Calculated properties

formula, space group, case, theory, remark, result
interstitial F in amorphous In-Ga-Zn-O with an In:Ga:Zn atomic ratio of 4:1:1, -, "site occupied as fluoride at defect charge -1, F lying 2.01 and 2.15 Å from two Zn cations and 2.26 Å from one In, electron chemical potential at the CBM, ½F2 reference state", r2SCAN, a learned potential made the glass; not checked against measurements; one site in one model, formation energy at charge -1 -3.12 eV
clean (0001) facet of Ru, -, "reaction Hf(NEtMe)4 → Hf(NEtMe)3* + NEtMe* (Hf(NEtMe)4 = tetrakis(ethylmethylamido)hafnium) at a full inhibitor layer of acetic acid (bound by AcOH → C2H3O2* + ½ H2; 7.6 per nm²), less one molecule per cell,, surface cell area 1.57 nm², p = 10 Pa", transition-state theory on optB88-vdW//r²SCAN+rVV10, "not checked against measurements; from a constrained structure, not a true saddle; with estimated vibrations", decadic logarithm of the rate coefficient in s⁻¹ for reaction out of the adsorbed state at 250 °C -26.1
"Ca-doped m-HfO2 (P21/c), 3.12 cat% Ca, with 1.56% compensating O vacancies", -, "-2% biaxial strain relative to the polar phase's (111) plane, lowest-energy orientation for this phase, one Hf31CaO63 SQS cell", r2SCAN, not checked against measurements; the monoclinic phase is strongly distorted, "direction-averaged clamped-strain static permittivity 20.4; static relative permittivity perpendicular to the film, strain fixed, long axis ~55° and twofold axis ~55° from the normal, normal in its acute angle 19.7; ε_∞ (mean) 4.49; lowest eigenvalue of the clamped static dielectric tensor 14.8; intermediate principal static κ at fixed strain 20.1; maximum principal value of the clamped static dielectric tensor (constant strain) 26.4"
underdense amorphous InGaZnO4 of density 5.24 g/cm³, -, "O atom (neighbours Zn at 1.86 Å (which has 4 O), In at 2.17 Å (6 O), Ga at 2.21 Å (5 O), In at 2.21 Å (5 O); 2.59 Å from the defect) at an O vacancy (charge +1; the missing O was bonded to 2 In and 2 Zn; nearest metals In at 1.8 Å, In at 2.1 Å, Zn at 2.2 Å, Zn at 2.3 Å and Ga at 3.4 Å)", HSE06 on r²SCAN geometries, not checked against measurements; a learned potential made the glass; this form is never the stable one in HSE06, ¹⁷O isotropic hyperfine coupling constant -36.4 MHz; principal ¹⁷O hyperfine coupling constant of smallest magnitude -27.7 MHz; principal value of A(¹⁷O) with the second-largest magnitude -28.4 MHz; largest-magnitude principal component of the oxygen-17 hyperfine interaction -53.0 MHz
"NH2/NH-terminated amorphous Si3N4 (4.3 NH2/nm², 4.3 NH/nm²)", -, "reaction N-H* + MoCl5 → N-MoCl4* + HCl at a full inhibitor layer of HCOOH (bound by HCOOH + NH2* → CHO2* + NH3; 4.3 per nm²), surface cell area 1.16 nm², p = 10 Pa", transition-state theory on optB88-vdW//r²SCAN+rVV10, not checked against measurements; its edge-sharing tetrahedra may be unusually reactive; one patch of a glass that a learned potential made; the slab has a lower form; with estimated vibrations, "log10 of net reaction events per site per second at 250 °C, disregarding competing reactions -0.6; log10 of net reaction events per site per second at 400 °C, disregarding competing reactions -0.6; log10 of net reaction events per site per second at 550 °C, disregarding competing reactions -0.6"
"amorphous multicomponent oxide with In, Ga and Zn cations in a mole ratio of 1:1:4", -, "O atom (bonded to 2 In, 1 Ga and 1 Zn at 1.89 to 2.28 Å), quenched sample no. 3, free of defects", r2SCAN, "such values missed their lab check; a learned potential made the glass; the sign means little, as η is near 1", NQCC C_Q for ¹⁷O -2.18 MHz; asymmetry η_Q of the quadrupole coupling tensor 0.91
intermetallic LiPtGa2, "Fm-3m, #225", structure optimized with r2SCAN, LAK + Boltzmann transport with a constant relaxation time, the same calculation in r2SCAN missed its lab check on Hall coefficients for a constant mean free path, "normal Hall coefficient at 295 K (low field, negative for n-type conduction) 1.57 ×10⁻¹⁰ m³/C"
Cu3 cluster on Ir(111), -, not reacted with the substrate, RPBE, the same calculation in r2SCAN+rVV10 missed its lab check, energy of the heaped or upright form less the flat-lying form 1.06 eV
amorphous SiO2 with 4.1 OH per nm², -, "reaction O-H* + O-Zr(NMe2)3* → (O)2Zr(NMe2)2* + HNMe2 (later ligand exchange; following O-H* + Zr(NMe2)4 → O-Zr(NMe2)3* + HNMe2; the grafted Zr is bonded to one O of the surface), 1.45 nm² cell", rev-vdW-DF2//r²SCAN+rVV10, not checked against measurements; one patch of a glass that a learned potential made, "overall reaction energy to separated products, best site found -0.20 eV"
germanium (Ge), -, "lattice vacancy next to interstitial hydrogen (V_Ge–H_i), net magnetization 0 μB (q = -1), 1 μB (q = -2)", DD-r²SCAN, "the spin is unsure; depends on the cell's size; such barriers missed their lab check, and real ones can be far lower", "classical electron-capture energy barrier from the crossing of the configuration-coordinate curves, initial charge -1 0.35 eV; E_b (Marcus), electron capture, q = -1 0.86 eV; Marcus barrier for valence-band hole capture by the -2 charge state 0.98 eV"
"Gd,Ce-codoped polar orthorhombic (Pca2_1) HfO2 with Gd on 6.25% and Ce on 3.12% of the cation sites and compensating vacancies on 1.56% of the O sites", -, "no applied stress, one SQS realization with cell contents Hf29Gd2CeO63", r²SCAN+rVV10, -, Gd effective coordination number 6.8; mean bond length of gadolinium atoms 2.308 angstrom; Hf effective coordination number 6.7; mean bond length of hafnium atoms 2.130 angstrom; Ce effective coordination number 6.5; mean bond length of cerium atoms 2.270 angstrom
dissociation of adsorbed CHOH into adsorbed COH and an adsorbed H atom on Si-terminated MnP-type RhSi(011) (axes b < a < c), -, -, rev-vdW-DF2, this method missed its lab check, "E_TS − E_IS, with the adsorbed reactant as initial state 1.39 eV"
gaseous RuCl2Br2, -, name: dibromodichlororuthenium, binary-encounter-Bethe (BEB) theory on Hartree-Fock orbitals with an ωB97M-V threshold, not checked against measurements; Hartree-Fock's electronic state may differ from DFT's, maximum total electron ionization cross section σ_max 17.3 Å²; energy of the electron-impact ionisation cross-section maximum 72 eV
gas-phase DEA channel Pt(OAc) + e⁻ → Pt⁻ + OAc, -, -, r²SCAN-D4//ωB97X-D3(BJ), not checked against measurements, thermochemical threshold at 0 K 0.83 eV
gas-phase reaction e + C4F10 → CF3CFCF2CF3 + F⁺ + 2e, -, parent molecule: decafluorobutane, PBE0-D3(BJ)//ωB97X-D3(BJ), -, thermochemical threshold at 0 K 22.13 eV
dissociative electron attachment to gas-phase GaH(OH2) producing GaH⁻ and H2O, -, -, PBE0-D3(BJ)//ωB97X-D3(BJ), not checked against measurements, thermochemical threshold at 0 K 0.07 eV
formation of cyclo[C(CHCH)CHCHCHCHCH]* and H* from cyclo[C(CHCH2)CHCHCHCHCH]* on the Mo(321) facet, -, -, r²SCAN+rVV10//rev-vdW-DF2, the same calculation in rev-vdW-DF2 missed its lab check, "E_TS − E_IS, with the adsorbed reactant as initial state 0.88 eV; transition-state energy relative to the gas-phase reactant -3.57 eV"
anatase TiO2, I41/amd, "interstitial H next to interstitial H, charge +2, C2h symmetry, atom: one of the defect's two H, with 1 O as neighbours", r2SCAN, -, H...O separation to the closest acceptor toward which the O-H bond is directed 2.14 angstrom; O···O distance to the nearest acceptor that the O–H bond points toward 2.61 angstrom; ∠O–H···O (nearest acceptor faced by O–H) 108 °
HfB2, P6/mmm, Cu migration by the interstitial mechanism, RPBE on r²SCAN geometries, not checked against measurements, "migration barrier within the (001) plane 2.79 eV; activation energy for migration in three dimensions 2.91 eV; energy cost of the true interstitial over the most stable form, where it replaces a host atom on its site 2.39 eV; migration barrier for purely interstitial diffusion, without occupying a host lattice site 0.40 eV"
gaseous InF3(PMe3), -, name: trifluoro(trimethylphosphine)indium, r²SCAN-D4//ωB97X-D3(BJ), not checked against measurements, vertical ionization energy 9.96 eV; adiabatic ionization potential (cation consists of loosely bound fragments) 8.75 eV; adiabatic electron affinity 1.11 eV; VDE of the anion 2.47 eV
the aqueous equilibrium [VO(O2)(H2O)4]⁺ + H2O2 ⇌ [VO(H2O2)(O2)(H2O)3]⁺ + H2O, -, "ligand, in any protonation state: peroxide", r²SCAN-D4/SMD//B3LYP-D4 with 12 explicit outer waters, "not checked against measurements, and ωB97M-V/SMD's mean absolute error on binding constants is 1.8 log units", log K at 25 °C -0.2
gas-phase dissociative ionization e⁻ + ZnMe(OSiH3) → ZnMe⁺ + SiH3O + 2 e⁻, -, -, CCSD(T)//ωB97X-D3(BJ), not checked against measurements, thermochemical threshold at 0 K 12.14 eV
T-phase (P42/nmc) HfO2 (101) film with 6 layers of metal ions and vacuum on both sides, -, "indexing cell 3.6 × 3.6 × 5.2 Å, adsorbates: none, defects per 45 Å² cell: 2 Al_Hf and 1 V_O, dopant location: middle layers", one-shot HSE06 on r²SCAN+rVV10 orbitals and geometries, not checked against measurements; the doped film is only metastable; the k-mesh can miss a band edge, "IP (surface with the higher vacuum level) 7.83 eV; ionization potential (IP) at the face with the lower vacuum level 7.73 eV; electron affinity of the surface with the higher vacuum level 2.56 eV; electron affinity (E_vac − E_C), lower-E_vac surface 2.46 eV; computed bandgap energy (counting any surface states) 5.27 eV"
clean (111) facet of Cu, -, "reaction HfCp(OMe)3 → Hf(OMe)3* + C5H5* (HfCp(OMe)3 = (cyclopentadienyl)trimethoxohafnium), surface cell area 0.88 nm², p = 10 Pa", transition-state theory on r²SCAN+rVV10, "this method missed its lab check on sticking probabilities; crowded by its periodic images; the product can fall back, so it assumes a further step that takes 1 s; with estimated vibrations", "log10 of net reaction events per site per second at 150 °C, disregarding competing reactions 2.4; log10 of net reaction events per site per second at 250 °C, disregarding competing reactions -1.1; log10 of net reaction events per site per second at 350 °C, disregarding competing reactions -3.5; log10 of net reaction events per site per second at 450 °C, disregarding competing reactions -5.3"